Computed values

The (110) surface of W5Ta4Ti (#123) (4.5 Å film) was studied in r2SCAN (remark: doubtful), where its density of states within about 0.2 eV of the Fermi energy equals 1.413 states/eV per atom. The (100) surface of Ga2Co (#139) (5.9 Å film) was studied in r2SCAN, where its density of states within about 0.2 eV of the Fermi energy equals 0.585 states/eV per atom. BiAg2BaAs (#129) was studied in TM (remark: doubtful), where its density of states within about 0.2 eV of the Fermi energy equals 0.316 states/eV per atom. Within PBEsol, the (010) surface of Al6WNb (#12) (9.7 Å film) is found to have a density of states within about 0.2 eV of the Fermi energy of 0.314 states/eV per atom. Within r2SCAN+D3(BJ)-ATM, the (10-10) surface of MgY4Zn2Al (R-3m) (7.3 Å film) is found to have a density of states within about 0.2 eV of the Fermi energy of 0.991 states/eV per atom. Within HSE06, the (100) surface of SnCu3 (#139) (3.8 Å film) (remark: doubtful) is found to have a density of states within about 0.2 eV of the Fermi energy of 0.324 states/eV per atom. The (10-10) surface of Cu2AgSrSb2 (#164) (15.2 Å film) was studied in PBEsol, where its density of states within about 0.2 eV of the Fermi energy equals 0.450 states/eV per atom. The (110) surface of CaBi (P4/mmm) (13.1 Å film) was studied in r2SCAN+D3(BJ), where its density of states within about 0.2 eV of the Fermi energy equals 0.430 states/eV per atom. The (0001) surface of Co2Ga2Sn (P-3m1) (4.9 Å film) was studied in LDA, where its density of states within about 0.2 eV of the Fermi energy equals 0.679 states/eV per atom. Within r2SCAN+SOC, Mn2WSi (#225) (remark: doubtful) is found to have a density of states within about 0.2 eV of the Fermi energy of 0.343 states/eV per atom. Within PBEsol, a (10-10) film of AuGa (about 10 Å thick, with Pb for the outermost Ga) (remark: doubtful) is found to have a density of states within about 0.2 eV of the Fermi energy of 0.388 states/eV per atom. Sn2Ag5Pd (#156) was studied in PBEsol, where its density of states within about 0.2 eV of the Fermi energy equals 0.329 states/eV per atom. The (010) surface of Co2Sc7Se2 (#44) (20.7 Å film) was studied in r2SCAN, where its density of states within about 0.2 eV of the Fermi energy equals 0.825 states/eV per atom. The (101) surface of Co4YBaP4 (#123) (3.5 Å film) was studied in r2SCAN, where its density of states within about 0.2 eV of the Fermi energy equals 0.468 states/eV per atom, its spin polarization near the Fermi level equals -22.64 % and its highest spin magnetic moment among all atomic sites equals 1.176 μ_B. The (111) surface of α′-InAg3 (4.8 Å film) was studied in BEEF-vdW (remark: doubtful: the k-mesh, or the interpolation on it, may be too coarse), where its density of states within about 0.2 eV of the Fermi energy equals 0.136 states/eV per atom. Within PBEsol, the (101) surface of PtCo (#129) (10.0 Å film) is found to have a density of states within about 0.2 eV of the Fermi energy of 1.057 states/eV per atom, a spin polarization near the Fermi level of -49.70 % and a highest spin magnetic moment among all atomic sites of 1.968 μ_B. Within r2SCAN, the (100) surface of TaW5Mo (Fmm2) (7.9 Å film) is found to have a density of states within about 0.2 eV of the Fermi energy of 0.805 states/eV per atom. The (010) surface of MgMnZn6 (Amm2) (4.1 Å film) was studied in BEEF-vdW, where its density of states within about 0.2 eV of the Fermi energy equals 0.440 states/eV per atom and its highest spin magnetic moment among all atomic sites equals 3.200 μ_B. Within PBEsol, a slab model of the (001) surface of AuPtTi (about 8 Å thick (on the ordered crystal's own axes), with Cu for the outermost Au) is found to have a density of states within about 0.2 eV of the Fermi energy of 1.030 states/eV per atom. The (100) surface of TiV5 (Cmmm) (8.6 Å film) was studied in PBEsol, where its density of states within about 0.2 eV of the Fermi energy equals 1.667 states/eV per atom. A slab model of the (100) surface of Ga2Mo2Hf (about 10 Å thick (on the ordered crystal's own axes), with Al for the outermost Ga) was studied in BEEF-vdW, where its density of states within about 0.2 eV of the Fermi energy equals 0.727 states/eV per atom. The (110) surface of RuNb3 (#63) (10.4 Å film) was studied in mBEEF, where its density of states within about 0.2 eV of the Fermi energy equals 0.816 states/eV per atom. The (110) surface of CoRhMgSi (#216) (6.2 Å film) was studied in r2SCAN, where its density of states within about 0.2 eV of the Fermi energy equals 0.651 states/eV per atom. Within r2SCAN+SOC, the (0001) surface of Ta2W2Mo (R-3m) (13.7 Å film) is found to have a density of states within about 0.2 eV of the Fermi energy of 0.783 states/eV per atom. The (001) surface of MgTi4N5 (Immm) (22.4 Å film) was studied in HSE06, where its density of states within about 0.2 eV of the Fermi energy equals 0.254 states/eV per atom. Within r2SCAN+SOC, SnTe3 (#129) is found to have a density of states within about 0.2 eV of the Fermi energy of 0.417 states/eV per atom. A slab model of the (001) surface of In2Se (about 9 Å thick) was studied in HSE12s, where its density of states within about 0.2 eV of the Fermi energy equals 0.366 states/eV per atom. MoTi2Ge2Si4 (#21) was studied in r2SCAN, where its density of states within about 0.2 eV of the Fermi energy equals 0.283 states/eV per atom. Within OFR2, Fe2La3B2N3 (#139) is found to have a density of states within about 0.2 eV of the Fermi energy of 0.306 states/eV per atom, a spin polarization near the Fermi level of 1.91 % and a highest spin magnetic moment among all atomic sites of 1.830 μ_B. The (101) surface of SnAu4Y (#123) (13.5 Å film) was studied in HSEsol, where its density of states within about 0.2 eV of the Fermi energy equals 0.320 states/eV per atom. A slab model of the (001) surface of Pt2Fe2V (about 8 Å thick ({110} on the underlying tetragonal axes), with Ir for the outermost Pt) was studied in LDA (remark: doubtful), where its density of states within about 0.2 eV of the Fermi energy equals 1.334 states/eV per atom, its spin polarization near the Fermi level equals -25.66 % and its highest spin magnetic moment among all atomic sites equals 2.439 μ_B. The (10-10) surface of NiCa6As2 (#189) (20.4 Å film) was studied in r2SCAN, where its density of states within about 0.2 eV of the Fermi energy equals 0.491 states/eV per atom.